Al6As5Sb (P-4m2) was studied in PET-OMAD-S (machine-learned potential), where its incompressibility equals 63 GPa.
AlRhWNb (P4mm) was studied in HSE06, where its D(E) averaged from about 0.2 eV below to about 0.2 eV above EF equals 0.597 states/eV per atom and its mean Fermi speed equals 3.803 10⁵ m/s.
Nb2Pt (I4/mcm) was studied in r2SCAN (remark: without LO-TO splitting), where its highest-frequency Γ mode without LO–TO splitting equals 264 1/cm.
Cu2Cs2Cl2IBr (Amm2) (+4.5% [001] uniaxial strain) was studied in r2SCAN, where its frequency of the lowest Γ-point optical mode (negative values denote imaginary frequencies) equals 35.60 1/cm.